r2SCAN+D3(BJ)-ATM run on MgN4Y2Zr (I-42m), on the lattice of MgIn2ZrN4 (remark: without LO-TO splitting) finished: highest zone-center phonon frequency = 729 cm⁻¹
r²SCAN run on AuMoSe4 (P2/m) finished: mean distance from the Mo site to its 6 nearest neighbours = 2.546 Å
LAK run on CdCl3Li (Pm-3m) finished: volume = 28 Å³ per atom
r²SCAN run on AsPdRu (F-43m) finished: formation energy = -0.2 eV per atom